Rb4Au6Se3S2 (space group P31m, #157); r²SCAN+rVV10; average volume per atom 29.7 Å³/atom
RbBaAg2Te4(103) (space group I4mm, #107); r2SCAN meta-GGA (remark: perhaps lowered by a distortion); surface energy σ 0.34 J/m2
Mn3Ir5 (space group Cmmm, #65), neutral manganese vacancy (V(Mn)); r2SCAN meta-GGA; change in net magnetic moment per vacancy 3.41 Bohr magnetons
CrGe2 (space group P6222); HSE06 hybrid DFT; theoretical energy gap 0.00 eV
Sc3Fe2Si3 (space group Cmcm, #63); r2SCAN meta-GGA; net magnetization 0.00 μB/atom
Sc3Bi2Te (space group I4/mmm, #139); r2SCAN meta-GGA; volumetric mass density 7.08 g/cm^3; E_compound − E_competing phases 23 meV atom⁻¹; cohesion energy 4.14 eV/atom; density of states at the Fermi energy 0.39 per eV per atom
CrTi2O5 (space group C2/c, #15); HSE06 hybrid DFT; theoretical min. direct gap 1.63 eV; volumetric mass density 4.53 g/cm^3; E_compound − E_competing phases 6 meV atom⁻¹
LaAl11 (space group I41/amd, #141); r2SCAN meta-GGA; net magnetization 0.00 μB/atom
Y3PdSi3(20-1) (space group C2/m, #12); RPBE; E_ads(H) from RPBE -0.35 eV
ZrCuSiAs (space group P4/nmm, #129); r2SCAN meta-GGA; ΔHf -0.68 eV/atom
Ag2ZrTe3 (space group C2/m); r²SCAN+rVV10; K0 41 GPa
Rb2NaH3SeO6 (space group R3, #146), no spin; r2SCAN meta-GGA; average volume per atom 12.4 Å³/atom